formula & space group & functional & remark & result \\
\hline
FeIrPd & P4/nmm, no. 129 & r2SCAN meta-GGA & - & Fe 3d PDOS per atom integrated over occupied states 6.4; occupied Fe 3d band center relative to the Fermi level -3.75 eV; Ir 5d PDOS per atom integrated over occupied states 8.0; occupied Ir 5d band center relative to the Fermi level -3.60 eV; Pd 4d PDOS per atom integrated over occupied states 9.4; occupied Pd 4d band center relative to the Fermi level -2.96 eV \\
Li$_{2}$TlRhF$_{6}$ & C2/c, no. 15 & r2SCAN+SOC & - & hole-band spin splitting 0.00 meV; VB spin-splitting coefficient α 0.00 eV Å; magnitude of the conduction-band spin splitting 0.00 meV; CB spin-splitting coefficient α 0.00 eV Å \\
Tm$_{2}$H$_{2}$BrCl$_{3}$ & P3m1, no. 156 & r2SCAN+rVV10 & 4f levels left out & calculated direct band gap 4.56 eV \\
KTaS$_{4}$ & C2/c, no. 15 & r2SCAN+rVV10 & - & Pugh ratio (K/G) 1.78; longitudinal speed of sound 2.99 km/s; shear wave velocity 1.69 km/s; mean sound velocity v$_{m}$ 1.88 km/s; Θ$_{D}$ 190 K; theoretical minimum κ$_{L}$ 0.41 W m-1 K-1 \\
NaAuIn$_{2}$ & Cmcm, no. 63 & r2SCAN meta-GGA & - & imaginary part of the interband dielectric function at 3 eV 12; imaginary part of the interband dielectric function at 5 eV 3.1 \\
Tl2SiSe3 & P-1 & r2SCAN+rVV10 & - & mean Bader basin volume V$_{Bader}$ of Tl 31.1 Å^3; mean Bader basin volume V$_{Bader}$ of Si 8.3 Å^3; mean Bader basin volume V$_{Bader}$ of Se 33.6 Å^3 \\
C$_{14}$H$_{20}$Cl$_{2}$N$_{2}$Na$_{2}$O$_{7}$S$_{2}$ & C2, no. 5 & r2SCAN+rVV10 & - & slope of E$_{g}$ versus pressure -17.5 meV/GPa; calculated dE_g/d ln V 0.30 eV; calculated dE_g^dir/d ln V 0.12 eV; bulk modulus (K) 17.0 GPa \\
Sc$_{2}$Fe$_{3}$Si & P6$_{3}$/mmc, no. 194 & r2SCAN meta-GGA & - & maximum ρλ over the transport axes 108 ×10⁻¹⁶ Ω m² \\